Simulation summary

- La2Ag3InAl4 (P-4m2), neutral Ag vacancy (5-fold site), 30-atom cell, from the pure elements: LDA (remark: doubtful: it includes the strain energy of another functional's geometry) E_form 1.29 eV
- CaSiO3-walstromite, Hf_Ca (site 2 of 3), site fraction 1/6: r2SCAN total magnetic moment per cell 1.999 μ_B
- Pd3S (Cmcm, No. 63), P_S, 25% P-doped: r2SCAN density of electronic states g(E) within roughly 0.4 eV on either side of the Fermi level 0.530 states/eV per atom
- La2ScGe2 (P4/mbm, No. 127), La_i^0, 30 atoms/cell: r2SCAN+SOC density of electronic states g(E) within roughly 0.4 eV on either side of the Fermi level 0.821 states/eV per atom